Simulation summary

At the r2SCAN+rVV10 level, the band of the Si-H stretch of SiH bonded to three Si (one mode per cell) at the reacting site after the step Si-H* + MoO2Cl2 → Si-MoO2Cl* + HCl on H/Si(100)-(2×1) at 1 ML coverage (one H on each dimerized Si) (cell area 1.2 nm²) (remark: not checked against measurements; this method's intensities are noisy on Si and Ge, and weak ones by twofold or more; the product may have lower forms) shows an infrared intensity (per cell, field normal to the surface) of 8.1 km/mol.
According to r2SCAN+rVV10, the band of the torsion of OH bonded to Si (mixed with the bend of OH bonded to Hf and Si; one mode per cell) at the reacting site before the step O-H* + (O)2HfCl2* → (O)3HfCl* + HCl (earlier: HfCl4 binds at O-H and loses Cl as HCl, then the grafted group loses Cl as HCl to another O-H) on amorphous SiO2 with 4.1 OH per nm² (1.5 nm² cell) (remark: not checked against measurements; one small patch, and a learned potential made the glass) has an infrared intensity (per cell, field normal to the surface) of 0.1 km/mol.